Calculated properties

| Compound | Space group | Functional | Remark | Bulk modulus K [GPa] |
|---|---|---|---|---|
| Ta3TiMn8In4 | Pm-3m | PET-OMat-S (machine-learned potential) | - | 100 |
| L12 Ir3Nb | - | optB88-vdW | - | 314 |
| CoZnO2 | Pmmm, orthorhombic | rigid-ion Morse (force field) | doubtful | 173 |
| Pd2PtCo | I-4m2, tetragonal | MACE-MPA-0 (machine-learned potential) | - | 189 |
| CoAl7MoTa2 | Cm, monoclinic | PET-OMat-S (machine-learned potential) | - | 138 |
| Ag3Ir2Sc3 | P-62m, hexagonal | r²SCAN | - | 114 |
| Ta2TiZrSi4Ge4 | Pmm2, orthorhombic | MACE-MPA-0 (machine-learned potential) | - | 137 |
| NbTiHfGe | P4mm, tetragonal | r²SCAN | - | 137 |